{"compound": "SiO2/Si(110)", "system": "Si atom (bonded to 3 Si at 2.35 to 2.42 Å; 2.1 Å from the defect's centre; 4.9 Å into the Si from the interface) at a Si vacancy (charge -2; 4.8 Å into the Si from the interface) in a stack", "method": "PBEsol ΔSCF on HSE06 geometries", "remark": "atoms' shifts narrowly missed their lab check; one small model of the interface; the frozen core made Si's shifts 12% too large in test molecules", "Si 2p binding energy shift with respect to the same atom without the defect [eV]": -0.93, "ΔEB^initial(Si 2p) vs. the same atom without the defect [eV]": -0.75, "Si 2p chemical shift due to final-state effects, relative to the same atom in the defect-free system [eV]": -0.18}
{"compound": "SiO2 on the polar faces of 4H-SiC", "system": "Si atom (bonded to 4 O at 1.53 to 1.69 Å; 1.5 Å from the defect's centre; 3.7 Å into the amorphous SiO2 from the interface at the Si face (0001) of 4H-SiC) at an O dangling bond (backed by one Si) (charge -1; 3.4 Å into the amorphous SiO2 from the interface at the Si face (0001) of 4H-SiC) in a stack", "method": "PBEsol ΔSCF on HSE06 geometries", "remark": "atoms' shifts narrowly missed their lab check; one small model of the interface; the frozen core made Si's shifts 12% too large in test molecules; includes this model's interface dipole", "Si 2p binding energy minus its average over interior sites of the 4H-SiC without the defect [eV]": -0.36, "Si 2p initial-state shift with respect to the average binding energy in the interior of the 4H-SiC without the defect [eV]": -1.85, "Si 2p final-state shift with respect to the mean line in the interior of pristine 4H-SiC [eV]": 1.49}
{"compound": "silicon-I", "system": "pair made of substitutional Pt and substitutional B, charge +1, atom: Si with 1 Pt at 2.38 Å and 3 Si at 2.38 to 2.39 Å, 2.4 Å from the defect", "method": "HSE06 ΔSCF on r2SCAN geometries", "remark": "such values missed their lab check; one k-point can split like atoms by about 0.3 eV; the frozen core may make Si's shifts 10 to 20% too large", "Si 2p binding energy shift with respect to the pristine bulk [eV]": 0.74}
{"compound": "Si(001)/SiO2/HfO2 structure with aluminum incorporated in the gate dielectric", "system": "Si atom (bonded to 4 O at 1.60 to 1.63 Å; 2.4 Å into the amorphous SiO2 from the SiO2/HfO2 interface nearest the channel's upper face) in a stack", "method": "r2SCAN ΔSCF on HSE06 geometries", "remark": "atoms' shifts narrowly missed their lab check; one small model of the interface; the frozen core made Si's shifts 12% too large in test molecules; includes this model's interface dipole", "Si 2p binding energy shift relative to the average inside the Si layer [eV]": 3.61}
{"compound": "SiO2 on Si0.75Ge0.25(001) strained to Si", "system": "Si atom (bonded to 4 O at 1.61 to 1.64 Å; 3.3 Å from the defect's centre; 3.0 Å into the amorphous SiO2 from the interface) at interstitial H (charge +1; 4.5 Å into the amorphous SiO2 from the interface) in a stack", "method": "r2SCAN ΔSCF on HSE06 geometries", "remark": "atoms' shifts narrowly missed their lab check; one small model of the interface; the alloy is an ordered stand-in; the frozen core made Si's shifts 12% too large in test molecules", "Si 2p binding energy shift with respect to the same atom without the defect [eV]": 0.64}